Simulation summary

## ZnTiNb2O8 (P2), neutral oxygen vacancy (V(O)) (site 2 of 4), simulation box of 24 atoms
r²SCAN results
theoretical widest DOS gap near the Fermi level EF: 2.515 eV
theoretical energy of the lowest unoccupied state relative to the highest occupied state: 0.169 eV

## ordered InTe0.5Se0.5 (P3m1), neutral selenium vacancy (V(Se)) (site 2 of 2), simulation box of 32 atoms
r2SCAN+D3(BJ) results
theoretical widest DOS gap near the Fermi level EF: 0.325 eV
theoretical energy of the lowest unoccupied state relative to the highest occupied state: 0.325 eV